Computed values

DFT (r2SCAN) predicts that CdZrF6 in #163 (on the lattice of ZnZrF6) has a mean NN distance of 2.030 angstrom and an average distance from the Cd site to its 6 nearest neighbors of 2.199 angstrom. DFT-PBEsol gives MnPtPdCu in #216 (remark: not the ground state) an E_form of -0.20 eV per atom. DFT (r2SCAN) predicts that V3Rh3Co2 in #71 has an average DOS within approximately ±0.2 eV of the Fermi level of 0.940 states/eV per atom, a spin polarisation in the vicinity of the Fermi level of -4.14 % and a maximum spin magnetic moment on a single atom of 1.122 Bohr magnetons. hybrid DFT (HSE06) predicts that BaSr3Pd in #107 has a frequency of the lowest Γ-point optical mode (negative values denote imaginary frequencies) of 55.13 cm⁻¹. hybrid DFT (HSE06) predicts that SrAg2Sn2 in P4/nmm (remark: doubtful) has an average DOS within approximately ±0.2 eV of the Fermi level of 0.455 states/eV per atom. SevenNet-0 (machine-learned potential) predicts that Ag2HgSiSTe3 in Cm (remark: without LO-TO splitting) has a top zone-centre optical mode of 510 cm⁻¹. DFT-PBEsol gives CoFe5 in #38 (on the lattice of CoNi5) (remark: doubtful) an average DOS within approximately ±0.2 eV of the Fermi level of 1.204 states/eV per atom, a spin polarisation in the vicinity of the Fermi level of 6.24 % and a maximum spin magnetic moment on a single atom of 1.285 Bohr magnetons. MACE-MPA-0 (machine-learned potential) predicts that TiFe3PtNi in Amm2 has a frequency of the lowest Γ-point optical mode (negative values denote imaginary frequencies) of 119.3 cm⁻¹. HSE06+D3 predicts that C3H3N7O3 in #2 has a cell length a of 5.099 angstrom, a b-axis lattice constant of 7.761 angstrom, a cell length c of 9.415 angstrom, a calculated density of 1.744 g/cc, a mean NN distance of 1.192 angstrom and a shortest center-to-vertex distance in the H coordination polyhedron of 1.026 angstrom. hybrid DFT (HSE06) predicts that MgCdZn5O7 in #160 has a calculated minimum vertical band gap of 1.951 eV. PET-OMat-S (machine-learned potential) predicts that Co2PtSiGe in #38 (at 6 GPa) has a cell volume per atom of 13.7 Å³/atom. DFT (r2SCAN) predicts that Mn2Ru5RhGa4 in #8 (+1% biaxial strain in the (010) plane) (remark: not the ground state) has a calculated band-gap energy of 0.00 eV. PET-MAD-S 1.6 (machine-learned potential) gives AlInS2 in #166 an E_form of -0.91 eV per atom. hybrid DFT (HSE06) gives RbLi3S2 in C2/m (+1.5% biaxial strain in the (100) plane) a calculated minimum vertical band gap of 4.121 eV, a strain energy per atom of 1.147 meV per atom and a half-trace of the in-plane stress tensor (compression negative) of 0.700 GPa. r²SCAN+D3(BJ) predicts that Cu3Nb2S8 in #164 has a magnetic moment of 0.23 Bohr magnetons per atom. PET-OMat-S (machine-learned potential) predicts that Zr4P in #221 has a K0 of 101 GPa.